Simulation summary

1. M-phase (P21/c) Hf$_{0.5}$Zr$_{0.5}$O$_{2}$ (010) film with 6 layers of metal ions and vacuum on both sides, alternating Hf and Zr planes, 1 O replaced by NH per 27 Å² cell on each surface: r2SCAN+rVV10 (remark: not checked against measurements) surface stress along the 5.11 Å cell edge (tensile positive) 0.38 N/m, in-plane surface stress normal to the 5.11 Å lattice vector (positive = tensile) 4.04 N/m, shear surface stress along the 5.11 Å cell edge (absolute value) 1.05 N/m
2. Al(CH$_{3}$)$_{2}$Cl$_{2}$* + CoCl* → Al(CH$_{3}$)Cl$_{2}$* + Co(CH$_{3}$)Cl* on CoAl(110) (Al/Co termination): RPBE//rev-vdW-DF2 (remark: this method puts whole depositions too far uphill; a bond is so stretched that an adsorbate may be little more than its pieces; a pose with a barely broken bond is lower; the program warned about an electronic state) ΔE$_{rxn}$ (species adsorbed separately) 0.57 eV
3. CH$_{3}$C(CH$_{2}$)N(ads) → CH$_{3}$C(CH)N(ads) + H(ads) on hexagonal MoSi$_{2}$(10$\bar{1}$1) (Si termination): RPBE//rev-vdW-DF2 (remark: not checked against measurements) ΔE$_{rxn}$ (species adsorbed separately) 0.01 eV
4. amorphous In-Ga-O with In:Ga = 3:1, O atom (bonded to 2 In and 1 Ga at 1.82 to 2.22 Å), defect-free, melt-quenched sample 4: LAK on r2SCAN geometries (remark: such values missed their lab check; a learned potential made the glass) ¹⁷O C_Q 3.38 MHz
5. gas-phase reaction GeCl2(CO) → GeCl2 + CO: r2SCAN-D4//PBE0-D3(BJ) (remark: not checked against measurements; a ligand is only loosely held) bond dissociation energy at 298 K (as an enthalpy) 12.6 kJ/mol
6. low-density non-crystalline InGaZnO$_{4}$ (mass density 4.75 g/cm³), In atom (bonded to 5 O and 1 H; to 5 O without the defect; 2.04 Å from the defect) at an O vacancy holding one H (charge +1; as H on metal; the missing O was bonded to 2 In, 1 Ga and 1 Zn; nearest metals Ga at 2.0 Å, In at 2.0 Å, In at 2.5 Å, Zn at 2.8 Å and Zn at 3.5 Å): DFT (r2SCAN) (remark: not checked against measurements; a learned potential made the glass; without the cell's charged background, about 0.2 eV higher per unit of positive charge; with the core hole its sign may differ) initial-state In 1s binding energy relative to the average for indium in the defect-free film 0.89 eV, initial-state contribution to the In 1s binding energy shift, referenced to the same atom with no defect present 0.48 eV
7. clean (100) surface of TiN, reaction [C2H2N3]* + Ru(tmm)(CO)3 → [C2H2N3]Ru(tmm)(CO)2* + CO (Ru(tmm)(CO)3 = tricarbonyl(trimethylenemethane)ruthenium) at a full inhibitor layer of 1,2,4-triazole (bound by triazole → C2H2N3* + ½ H2; 5.6 per nm²), less one molecule per cell,, 1.78 nm² supercell, gas pressure 10 Pa: transition-state theory on r2SCAN+rVV10 (remark: not checked against measurements; its electronic state is in doubt; with estimated vibrations) log10 of the net turnover frequency in s⁻¹ at 150 °C, neglecting competing reactions -11.5, log10 of the net turnover frequency in s⁻¹ at 250 °C, neglecting competing reactions -9.8, log10 of the net turnover frequency in s⁻¹ at 350 °C, neglecting competing reactions -8.6
8. diamond cubic silicon, complex formed by a substitutional carbon impurity and interstitial chromium, charge 0, spin 2, about Cs symmetry, nucleus: Si with 4 Si at 2.35 to 2.38 Å, 5.02 Å from the atom with the most spin, mean of 2 alike: PBEsol on HSE06 geometries (remark: the isotropic part lacks core polarization) ²⁹Si Fermi contact term -6.24 MHz, anisotropic ²⁹Si hyperfine constant b (A∥ = a + 2b) -0.49 MHz
9. amorphous InGaZnO_x (In/Ga/Zn molar ratio 1/3/2), O atom (bonded to 1 In, 1 Ga and 1 Zn; 2.68 Å from the defect) at interstitial H (charge +1; as a hydroxyl; nearest metals Ga at 2.5 Å, Ga at 2.6 Å, In at 2.9 Å, In at 3.3 Å and Zn at 3.5 Å): LAK on r2SCAN geometries (remark: such values missed their lab check; a learned potential made the glass) ¹⁷O C_Q 4.91 MHz
10. second intermediate in the aqueous cleavage of the Si-O bond of SiF2-O in the ring SiF2O(SiH2O) (a cluster model of strained SiO2) by HF, 3 further explicit waters, etchant at 1 mol/L, associative path; at this point: adduct: ωB97M-V/SMD//B3LYP-D4 Si–O(leaving group) Wiberg bond index 0.58, IAO charge on the central Si atom 1.97 e, intrinsic atomic orbital (IAO) charge of the departing oxygen -1.06 e
11. gaseous Cu(O2CH)2⁻, singlet, rearranged, anion of: bis(formato)copper: ωB97X-D3(BJ) Hirshfeld atomic charge of Cu 0.32 e
12. 180° domain wall of (010) orientation in HfO$_{2}$ in its polar orthorhombic Pca2_1 structure, tetragonal displacement pattern conserved, zero shift between polar layers, (ε$_{a}$, ε$_{b}$) = (-1.5%, 0%) perpendicular to P: r2SCAN+rVV10 (remark: not checked against measurements) calculated electronic band gap (of a single domain, on the supercell's k-mesh) 4.98 eV, calculated electronic band gap (with the walls, on the supercell's k-mesh) 4.89 eV, ΔE$_{VBM}$ relative to a single domain 0.12 eV, conduction band offset relative to a single domain 0.02 eV
13. pair of bare Ru(0001) and, as its reference, amorphous Ta$_{2}$O$_{5}$ with 4.7 OH/nm², initial uptake of (1-ethyl-1,4-cyclohexadiene)(ethylbenzene)ruthenium with no inhibitor, gas-phase precursor at a pressure of 10 Pa: transition-state theory on rev-vdW-DF2//r2SCAN+rVV10 (no better than guessing on published processes) (remark: this method missed its lab check on sticking probabilities; first steps on ideal surfaces, not a film's selectivity; one patch of a glass that a learned potential made; the limits are for a further step that takes 1 s or no time; the slab has a lower form; this approach missed its lab check on selectivity; uptake on Ru(0001) may be too high; uptake on Ta2O5 may be too low) log10 uptake-rate ratio, Ru(0001) over Ta$_{2}$O$_{5}$, at 150 °C (lower bound) 1.5, log10 uptake-rate ratio, Ru(0001) over Ta$_{2}$O$_{5}$, at 250 °C (lower bound) 2.5, log10 uptake-rate ratio, Ru(0001) over Ta$_{2}$O$_{5}$, at 350 °C (lower bound) 3.2, upper limit of the common logarithm of the uptake rate on Ru(0001) divided by that on Ta$_{2}$O$_{5}$, 150 °C 13.2, upper limit of the common logarithm of the uptake rate on Ru(0001) divided by that on Ta$_{2}$O$_{5}$, 250 °C 14.5, upper limit of the common logarithm of the uptake rate on Ru(0001) divided by that on Ta$_{2}$O$_{5}$, 350 °C 15.3
14. α-cristobalite SiO$_{2}$(101) with 4.9 single Si-OH groups per nm², reaction O-MoCl4* + Si2H6 → O-MoHCl3* + SiH2(SiH3)Cl (ligand swap with a co-reactant; following O-H* + MoCl5 → O-MoCl4* + HCl; the grafted Mo is bonded to one O of the surface), 1.63 nm² surface cell: r2SCAN+rVV10 (remark: not checked against measurements) E$_{ads}$ of the unreacted molecule (negative = bound) -0.32 eV, reaction energy after desorption of the gaseous product, relative to the separated reactants 0.15 eV, reaction energy ΔE, separated reactants → adsorbed products (before desorption) -0.50 eV, desorption energy of the gas-phase product 0.65 eV
15. aqueous oxidation of the Si-Si bond of SiH(SiH3)2-SiH3 (a cluster model of silicon) by peracetic acid with HF, extra explicit H2O: 3, etchant: 1 M and preassociated, oxidation: single-step: LC-ωPBE-D3(BJ)/SMD//B3LYP-D4 (remark: this method missed its lab check; the change with temperature is unreliable) per-bond log10 TST rate (rate in s⁻¹) for 1 M preassociated etchant at T = 80 °C -8.8
16. S at the Σ3 (112)[1-10] symmetric tilt grain boundary in fcc Rh, 1.41 solute atoms per nm²: RPBE (remark: the same calculation in r2SCAN missed its lab check) energy change on moving the solute from its most stable bulk Rh site to the most stable segregation site (negative if bound) -1.16 eV
17. pre-reaction complex of the gas-phase ligand exchange MoO$_{2}$Cl$_{2}$ + BH$_{3}$ → MoH(O)$_{2}$Cl + BH$_{2}$Cl, calculated as a singlet: ωB97X-D3(BJ) S − ΣS(free reactants) at 298 K, 1 bar -145.5 J/(mol K), bond length d_Mo–B of the additional bond between the two reacting species 2.39 angstrom, Mayer bond index of the additional Mo–B bond joining the two reactants 0.28, bond length d_O–B of the additional bond between the two reacting species 1.47 angstrom, Mayer bond index of the additional O–B bond joining the two reactants 0.83, sum of Hirshfeld atomic charges Σq over the fragment from reactant 1 0.09 e
18. isolated neutral Be–Ga atom pair, lowest-lying state found, rV(r)/(Z_1Z_2) in atomic units: scalar-relativistic r2SCAN (remark: not checked against measurements) V(r)/[Z₁Z₂e²/(4πε₀r)] at a separation of 1.4 Å 0.00401, V(r)/[Z₁Z₂e²/(4πε₀r)] at a separation of 1.5 Å 0.00263, V(r)/[Z₁Z₂e²/(4πε₀r)] at a separation of 1.6 Å 0.00159, V(r)/[Z₁Z₂e²/(4πε₀r)] at a separation of 1.8 Å 0.000322, V(r)/[Z₁Z₂e²/(4πε₀r)] at a separation of 2 Å -0.000572, V(r)/[Z₁Z₂e²/(4πε₀r)] at a separation of 2.2 Å -0.00106
19. pristine Co(0001), surface Co atom (bonded to 9 Co, and to S of the adsorbate; 0.1 Å above the adsorbate-free surface's top heavy atom; one of 2 alike) beside intact adsorbed MeSH, surface coverage 1.19 nm⁻²: RPBE ΔSCF on r2SCAN+rVV10 geometries (remark: its lab check passed, but had no case like this; at best metastable, as a reacted form is lower; about the mean of a spin-split line) Co 2p3/2 relative binding energy (substrate line set to zero) -0.10 eV
20. HF/H$_{3}$PO$_{4}$-induced Si–O scission in SiF$_{3}$-OSiH$_{3}$ (a cluster mimicking SiO$_{2}$) in aqueous medium, associative route in 1 M pre-associated etchant with 3 extra explicit solvent waters: ωB97M-V/C-PCM//B3LYP-D4 (remark: this method missed its lab check; the change with temperature is unreliable) per-bond log10 TST rate (rate in s⁻¹) for 1 M preassociated etchant at T = 80 °C 3.9, per-bond log10 TST rate (rate in s⁻¹) for 1 M preassociated etchant at T = 160 °C 3.8
21. asymmetric 35.4° grain boundary (1 -4 1)/(-11 -4 5) (Σ27) in fluorite AuAl2: PBEsol + spin-orbit coupling + Landauer transport (remark: the same calculation in r2SCAN missed its lab check on pure metals' clean boundaries; may not be converged) Sharvin-corrected specific resistance 1.27 fΩ m², 1 − T̄ for electrons incident from the (1 $\bar{4}$ 1) grain (T̄ = mean transmission probability) 45.4 %, 1 − T̄ for electrons incident from the ($\bar{1}$1 $\bar{4}$ 5) grain (T̄ = mean transmission probability) 46.7 %, specific Landauer conductance (per unit area) 0.3630 ×10¹⁵ S/m²
22. rutile-type TiO$_{2}$, (100) film at +3% biaxial strain, space group Pnn2: DFT (PBEsol) (remark: not checked against measurements) ΔE$_{strain}$ relative to the unstrained structure 48.7 meV per formula unit, average in-plane stress (tensile positive) 8.0 GPa
23. intermediate in the insertion HfCl$_{4}$(g) + SiF$_{2}$(g) → Hf(SiClF$_{2}$)Cl$_{3}$(g), S = 0, new bonds formed and old bonds not yet broken: PBE0-D3(BJ)//ωB97X-D3(BJ) (remark: not checked against measurements) relative enthalpy at 298 K (vs. separated reactants) -43.4 kJ/mol
24. gaseous MoBr(CO), name: bromo(carbonyl)molybdenum: ωB97M-V without VV10//ωB97X-D3(BJ) permanent dipole moment (PDM) 3.63 D
25. germanium dangling bond with three silicon neighbors near the interface between SiO$_{2}$ and relaxed Si$_{0.75}$Ge$_{0.25}$(001), 0.5 Å into the Si0.75Ge0.25 from interface 2, total charge 0, reaction: Ge• + H2 → Ge-H + H: DFT (r2SCAN) (remark: one path at one site in one model; a doubtful saddle; no saddle lies above both ends; the same calculation in HSE06 missed its lab check) transition-state energy relative to the isolated neutral dangling bond and gas-phase H$_{2}$ 1.42 eV
26. isolated neutral He–W atom pair, lowest electronic state found, relative to the separated-atom limit: scalar-relativistic r2SCAN (remark: not checked against measurements; lacks spin-orbit coupling, which matters here) potential energy of interaction with the atoms 1.2 Å apart 8.718 eV, potential energy of interaction with the atoms 1.3 Å apart 5.695 eV, potential energy of interaction with the atoms 1.4 Å apart 3.859 eV, potential energy of interaction with the atoms 1.5 Å apart 2.773 eV, potential energy of interaction with the atoms 1.6 Å apart 1.973 eV, potential energy of interaction with the atoms 1.8 Å apart 1.028 eV
27. cubic yttrium oxide in Ia$\bar{3}$, chlorine replacing oxygen, charge state +1: DFT (r2SCAN) (remark: such values missed their lab check) O 1s initial-state CLS (binding-energy scale, perfect-crystal reference) of one atom at a distance of 4.9 Å from the defect centre 0.42 eV
28. (Mg, Ta)-codoped w-AlN with Mg on 25% and Ta on 12.5% of cation sites, single-domain (0001) epitaxial film, -3% biaxial strain, alloy modeled by one Al$_{30}$Mg$_{12}$Ta$_{6}$N$_{48}$ SQS: r2SCAN+rVV10 (remark: not checked against measurements) stiffness coefficient C11 343 GPa, stiffness coefficient C12 160 GPa, stiffness coefficient C13 115 GPa, stiffness coefficient C33 313 GPa, stiffness coefficient C44 77 GPa
29. the gas-phase dissociation GeMe3(OPh) → GeMe2(OPh) + CH3: PBE0-D3(BJ)//ωB97X-D3(BJ) (remark: not checked against measurements) dissociation energy at 0 K 3.31 eV
30. solid-state Zr(NO$_{3}$)$_{4}$, molecular solid, space group: P21/c, formula units per primitive cell: 4, packing: hypothetical, from the Ti analog: rev-vdW-DF2 (remark: this method missed its lab check on differences between like compounds) Δ_subE_ZPE -4.0 kJ/mol
31. bare W(110), bis(cyclopentadienyl)dimethylhafnium adsorbed on a full inhibitor layer of pyridine (bound by pyridine → C5H4N* + ½ H2; 4.7 per nm²), less one molecule per cell,, 1.48 nm² cell, gas at 10 Pa: transition-state theory on rev-vdW-DF2//r2SCAN+rVV10 (remark: not checked against measurements; with estimated vibrations) lg θ$_{eq}$ for molecular adsorption at 250 °C, with no reactions considered -4.8
32. gas-phase DEA pathway from MoO(OH)$_{2}$ to the fragment anion OH⁻ and its neutral counterpart MoO(OH): ωB97M-V//ωB97X-D3(BJ) (remark: not checked against measurements; a ground state's spin is unsure) E$_{th}$ (thermochemical, 0 K) 2.69 eV